First-principles data

crystal & space group & method & magnetic moment per atom [Bohr magnetons per atom] \\
\hline
ZnAuPt2 & P4/mmm, No. 123 & r²SCAN & 0.00 \\